Mn substituting for Co (site 1 of 3) in RuCo₅Al₆ (P4/mmm) (1 out of 10) was studied in GGA-PBE, where its substitution energy equals 0.97 eV.